Calculated properties

| formula | case | theory | remark | ⁷¹Ga quadrupole coupling constant (C_Q) [MHz] |
|---|---|---|---|---|
| amorphous InGaZnO4 of low density (5.24 g/cm³) | Ga atom (bonded to 4 O; 3.33 Å from the defect) at an O vacancy (charge +2; the missing O was bonded to 2 In and 2 Zn; nearest metals Zn at 2.3 Å, In at 2.5 Å, Zn at 3.1 Å, Ga at 3.3 Å and In at 3.3 Å) | HSE06 on r²SCAN geometries | such values missed their lab check; a learned potential made the glass | 14.2 |